{"compound": "α-quartz SiO2(10-10) with 7.6 vicinal silanols per nm², after adsorbing 4.6 HCl per nm²", "system": "1.31 nm² cell", "method": "r²SCAN+rVV10", "remark": "from a provisional projection", "ICOHP(Cl-H), mean for added Cl bonded to 1 H [eV]": -7.45, "average covalent bond order ICOBI between Cl and H for newly added Cl bonded to 1 H": 0.81}